WZrSi (space group Ima2)
functional: GAM
formation energy: -0.73 eV/atom

PtZrY (space group P4/nmm)
functional: DFT (PBEsol)
formation energy: -0.80 eV/atom

MnCo3Fe2 (space group P4mm)
functional: BLYP
remark: doubtful: it includes the strain energy of another functional's geometry
formation energy: 0.11 eV/atom

Co2YSiP (space group I4mm)
functional: mBEEF
formation energy: -0.93 eV/atom

ZnLiH3 (space group R-3c)
functional: DFT (PBEsol)
formation energy: -0.09 eV/atom

WHfS2Se2 (space group C2/m)
functional: TM
remark: doubtful: it includes the strain energy of another functional's geometry
formation energy: -0.92 eV/atom

Ga3IrLa (space group I4mm)
functional: DFT (PBEsol)
formation energy: -0.67 eV/atom

ZrWSi2 (space group Imm2)
functional: vdW-DF-cx
remark: doubtful: it includes the strain energy of another functional's geometry
formation energy: -0.24 eV/atom

AlRuTa (space group P-62m)
functional: DFT-LDA
remark: doubtful: it includes the strain energy of another functional's geometry
formation energy: -0.41 eV/atom

Cd2Ag4Si2Se7S (space group Pm)
functional: HSE06 hybrid DFT
formation energy: -0.50 eV/atom

PdRhSc2 (space group P4/mmm)
functional: r2SCAN meta-GGA
formation energy: -1.01 eV/atom

BaCdGa2Al (space group I-4m2)
functional: PET-MAD-S 1.6 (machine-learned potential)
formation energy: -0.43 eV/atom

CuNaS (space group F-43m)
functional: DFT (PBEsol)
formation energy: -0.42 eV/atom

NiHf6Ge2 (space group P-62m)
functional: r2SCAN meta-GGA
formation energy: -0.56 eV/atom

Al3As2Sb (space group Imm2)
functional: vdW-DF3-opt1
remark: doubtful: it includes the strain energy of another functional's geometry
formation energy: -0.41 eV/atom

ZnMgO2 (space group Pmc21)
functional: DFT-LDA
formation energy: -2.32 eV/atom

Cs2PoI6 (space group I4/m)
functional: r2SCAN meta-GGA
formation energy: -1.18 eV/atom

L12 Rh3Ta (space group Pm-3m)
functional: TM
formation energy: -0.61 eV/atom

Ga2Al2N3Sb (space group C2)
functional: optB88-vdW
remark: doubtful: it includes the strain energy of another functional's geometry
formation energy: -0.46 eV/atom

Ag2HgSnSTe3 (space group Cm)
functional: SG4
formation energy: -0.10 eV/atom

CuAgSr2S4 (space group C2/m)
functional: DFT (PBEsol)
formation energy: -1.05 eV/atom

Pt2RbSe3 (space group R-3m)
functional: HSE06 hybrid DFT
formation energy: -0.82 eV/atom

Nb5TiN3 (space group Cm)
functional: r2SCAN meta-GGA
formation energy: -1.14 eV/atom

HfGe (space group Fm-3m)
functional: RPA@r2SCAN
formation energy: -0.57 eV/atom